At the r2SCAN+rVV10 level, SrH2Br4 (I-42d) shows a calculated least direct gap of 4.60 eV.

At the HSE06 level, Na2Sn3Br8 (C2/m) shows a calculated least direct gap of 3.12 eV, a calculated band gap with spin-orbit coupling of 3.05 eV and a calculated least direct gap with spin-orbit coupling of 3.05 eV.

According to HSE06, C20H28N2O4 (P-1) has a calculated least direct gap of 3.70 eV and a calculated band gap with spin-orbit coupling of 3.55 eV.

At the HSE06 level, Ca3Ni2Si4O14 (C2/c) shows a calculated least direct gap of 2.75 eV.